Simulation summary

1. InK3Sb2 [Ibam, orthorhombic], (141) surface: r2SCAN+rVV10 E_surf 0.33 J/m²
2. Li2CdSnSe4 [Pna21], (310) surface: r2SCAN+rVV10 E_surf 0.44 J/m²
3. L21 AlHfCu2, (211) surface: r²SCAN E_surf 1.97 J/m²
4. AlBe3Ta2 [P63/mmc, hexagonal], (10-10) surface: r²SCAN E_surf 2.79 J/m²
5. CoFeTi2Sb2 [R3m, rhombohedral], (01-18) surface: r²SCAN E_surf 1.67 J/m²
6. InOsO4 [P21/c], (21-1) surface: r²SCAN E_surf 1.41 J/m²
7. BiLa3O6 [R-3, rhombohedral], (12-32) surface: r²SCAN E_surf 0.73 J/m²
8. Ti8MnCu3 [P4/mmm], (106) surface: r²SCAN E_surf 1.99 J/m²
9. Ga2Ni6Sm3 [Im-3m, cubic], (110) surface, nonmagnetic calculation: r²SCAN E_surf 1.31 J/m²
10. Al2ZnSiN4 [I-42m, tetragonal], (111) surface: r²SCAN (remark: may be polar) E_surf 3.24 J/m²
11. Ta2CoO6 [P42/mnm, tetragonal], (100) surface: r²SCAN E_surf 1.26 J/m²
12. MgCdSn2P4 [I-4], (103) surface: r²SCAN (remark: may be polar) E_surf 0.84 J/m²
13. Ni2Sc3 [P-1, triclinic], (100) surface, nonmagnetic calculation: r²SCAN E_surf 1.35 J/m²
14. Zn2Zr13 [P-1, triclinic], (212) surface: r²SCAN E_surf 1.67 J/m²
15. Ti3MgLa2Ba2O12 [R-3m, rhombohedral], (10-14) surface: r²SCAN E_surf 1.19 J/m²
16. Nd3Se2I5 [Pnma], (010) surface: r2SCAN+rVV10 E_surf 0.20 J/m²
17. ScBiSe3 [P21/m, monoclinic], (001) surface: r2SCAN+rVV10 E_surf 0.42 J/m²
18. BaAu2SnS4 [C2221], (010) surface: r2SCAN+rVV10 E_surf 0.48 J/m²
19. sulvanite Cu3NbSe4 [P-43m], (100) surface: r²SCAN E_surf 0.46 J/m²
20. Mn5Mg4Te3O18 [P-1, triclinic], (1-20) surface: r²SCAN E_surf 1.09 J/m²
21. Zr8O3N2 [R-3m, rhombohedral], (0001) surface: r²SCAN E_surf 1.64 J/m²
22. SiBr2Cl2 [P21/c], (110) surface: r2SCAN+rVV10 E_surf 0.09 J/m²
23. GaCuZr [P63/mmc, hexagonal], (10-12) surface: r²SCAN E_surf 1.55 J/m²
24. Al7InCd8Sb8Te8 [P1, triclinic], (110) surface: r²SCAN E_surf 0.50 J/m²
25. Al8Fe4Sc [I4/mmm, tetragonal], (111) surface: r²SCAN E_surf 1.84 J/m²
26. Ca5P8 [C2/m, monoclinic], (131) surface: r²SCAN E_surf 0.64 J/m²
27. Ga4V2O9 [P-3c1], (0001) surface: r2SCAN+U E_surf 1.22 J/m²
28. SnRhMg3 [Cmcm, orthorhombic], (113) surface: r²SCAN E_surf 1.02 J/m²
29. Nb2NiP [P21/m], (012) surface, no spin: r²SCAN E_surf 2.15 J/m²
30. Cu3Y2Si [Pmm2, orthorhombic], (100) surface: r²SCAN E_surf 1.44 J/m²
31. Na3GeTe3 [P21/c, monoclinic], (11-1) surface: r2SCAN+rVV10 E_surf 0.31 J/m²
32. AlSr3Ge2 [C2/m, monoclinic], (401) surface: r²SCAN E_surf 0.63 J/m²